DFT results

Task: estimate the r2SCAN+D4 result for H4Si (I-42m).
Answer: computed direct band gap 7.31 eV

Q: What does DFT-PBE give for CaILaO6 (P-31c) (no spin)?
A: The computed direct band gap is 2.51 eV.

Task: estimate the DFT-HSE06 result for Ca2MoO6Sr (P21/c).
Answer: computed direct band gap 4.00 eV

Q: What does DFT-HSE06 give for F8GePb (R-3)?
A: The computed direct band gap is 4.21 eV.

Task: estimate the DFT-HSE06 result for F6HfPb (P-31c).
Answer: computed direct band gap 7.17 eV, ρ 5.36 g cm⁻³ and energy above the convex hull of competing phases 19 meV per atom

Task: estimate the DFT-r2SCAN result for BaFe2O4 (Fmmm).
Answer: computed direct band gap 2.07 eV

Q: What does r2SCAN+D4 give for H6O2Si2 (P1)?
A: The computed direct band gap is 6.46 eV.

Task: estimate the DFT-HSE06 result for cubic Rb3Sb.
Answer: computed direct band gap 1.40 eV
In the lab, it shows a band gap of 1.0 eV (β).

Q: What does DFT-HSE06 give for Ba3PbBr8 (I4/mmm)?
A: The computed direct band gap is 4.64 eV.

Q: What does DFT-HSE06 give for AcCl4Cu (P4/nbm)?
A: The computed direct band gap is 4.43 eV.

Q: What does DFT-HSE06 give for AcBiO6Ra2 (Fm-3m)?
A: The computed direct band gap is 4.00 eV and the ρ is 8.97 g cm⁻³.

Q: What does HSEsol give for TeZn (P42/mnm)?
A: The computed direct band gap is 2.33 eV and the ρ is 5.44 g cm⁻³.
Experimentally, TeZn (cubic, F-43m) has a band gap of 2.2 eV (298 K). Experimentally, TeZn (zincblende, F-43m) has a density of 5.639 g/cm³.

Task: estimate the DFT-HSE06 result for Ba3Cs2Cu2S10Sb2 (C2/m).
Answer: computed direct band gap 2.48 eV

Q: What does r2SCANh give for BaSrCo2O5 (Pmmm)?
A: The computed direct band gap is 1.87 eV and the ρ is 5.95 g cm⁻³.

Q: What does DFT-PBE give for Cs6STe2 (P42/mnm)?
A: The computed direct band gap is 1.19 eV.

Task: estimate the DFT-r2SCAN result for PbCu(OH)4·H2O (P1).
Answer: computed direct band gap 1.92 eV